r2SCAN on HSE06 geometries gives Li_Mg–N_O in rock salt MgO (charge +3, spin 1/2, about Cs symmetry, nucleus: Mg with 6 O at 2.03 to 2.38 Å, 3.3 Å from the atom with the most spin, mean of 2 alike) (remark: the isotropic part lacks core polarization) an isotropic HFCC of magnesium-25 of -0.42 MHz and an axial component b of the ²⁵Mg hyperfine tensor (A_∥ = A_iso + 2b) of -0.22 MHz.